1. CaNiF5 [C2/m, no. 12]: r2SCAN+U total magnetic moment per atom 0.14 μ_B/atom
2. K2Li3CuS3 [Imm2, no. 44]: DFT (r2SCAN) volumetric mass density 2.53 g cm⁻³, formation energy ΔE_cp relative to the most competing phases 51 meV per atom, atomisation energy per atom 3.35 eV per atom
3. ZrMnCoIr [F-43m, no. 216], double counting: fixed, kelvin: 600: PBEsol+DMFT at 600 K with a fixed double counting, paramagnetic calculated paramagnetic-phase band gap from dynamical mean-field theory 0.0 eV, largest dynamically screened local magnetic moment along a single axis in the paramagnetic phase (DMFT) 3.9 μB, largest DMFT instantaneous local moment m_inst along the spin quantisation axis 4.01 μB
4. TlVO3 [Pnma, no. 62]: hybrid DFT (HSE06) calculated electronic band gap 4.01 eV
5. Rb2MnF5 [P4/mmm, no. 123]: hybrid DFT (HSE06) spin-alignment-induced bandgap narrowing in HSE06 0.94 eV, HSE06 band gap E_g for ferromagnetic ordering 3.12 eV
6. Sr3N2Te [Pnma, no. 62]: hybrid DFT (HSE06) calculated smallest valence-to-conduction band separation at the same k-point 0.56 eV, volumetric mass density 4.66 g cm⁻³
7. Pr8Si4O17N2 [P1]: DFT (r2SCAN) (remark: 4f levels left out) calculated electronic band gap 2.43 eV
8. gamma-LiFeO2 [I41/amd, no. 141]: r2SCAN+U volumetric mass density 4.40 g cm⁻³, formation energy ΔE_cp relative to the most competing phases -66 meV per atom; vs experiment: LiFeO2 (cubic, Fm-3m): density = 4.368 g/cm³ (single crystal)
9. K2CaAs2O7 [C2/c, no. 15]: DFT (r2SCAN) ΔH_f -2.07 eV per atom
10. LaCuSeS [P21/c, no. 14]: DFT (r2SCAN) total magnetic moment per atom 0.00 μ_B/atom
11. K5Na7O6 [P1, no. 1]: DFT (r2SCAN) volumetric mass density 2.37 g cm⁻³, formation energy ΔE_cp relative to the most competing phases 47 meV per atom, atomisation energy per atom 2.83 eV per atom
12. RbNaSe [P4/nmm, no. 129]: hybrid DFT (HSE06) calculated electronic band gap 2.97 eV
13. Sc2TcO5 [C2/m]: hybrid DFT (HSE06) maximum local magnetic moment 1.31 μB, volume magnetization μ_0M 0.00 T
14. LiAuF4 [C2/m]: DFT (r2SCAN) total magnetic moment per atom 0.00 μ_B/atom
15. NaFe2O4 [P-1, no. 2]: r2SCAN+U cell volume per atom 11.9 Å³/atom
16. MnFeF6 [P2/c, no. 13]: r2SCAN+U volumetric mass density 3.71 g cm⁻³, formation energy ΔE_cp relative to the most competing phases 23 meV per atom
17. BeP2O6 [Fdd2, no. 43]: DD-r2SCANH minimum direct energy gap less the fundamental gap with the dielectric-dependent hybrid DD-r²SCANH 0.00 eV
18. Mn2FeO4 [Fd-3m]: DFT (r2SCAN) calculated electronic band gap 0.00 eV
19. NbI3Br [P21/c, no. 14], gap: HSE06, wavelength: 589, thickness: 500: HSE06, changed by as much as spin-orbit coupling changes PBE's calculated band gap with SOC 1.23 eV
20. La3EuSb2Te3 [P63/mcm, no. 193]: DFT-PBE maximum local magnetic moment 6.87 μB, volume magnetization μ_0M 0.30 T, magnitude of the spin polarization at the Fermi level 42 %, lowest energy among non-FM spin configurations, referenced to FM 1 meV per magnetic atom
21. K4CaU3O12 [Im-3m, no. 229]: DFT-PBE calculated electronic band gap 2.12 eV
22. Cs2AgNbSe4 [Fddd, no. 70]: hybrid DFT (HSE06) total magnetic moment per atom 0.00 μ_B/atom
23. LiAuO2 [C2/m, no. 12]: DFT (r2SCAN) cell volume per atom 11.3 Å³/atom
24. Li4Fe2Zr2O9 [P-1]: r2SCAN+U volumetric mass density 4.28 g cm⁻³, formation energy ΔE_cp relative to the most competing phases 49 meV per atom